DFT results

rhombohedral Cd4SeTe3 in R3m, no. 160 by TPSS -> electron effective mass 0.08 m_e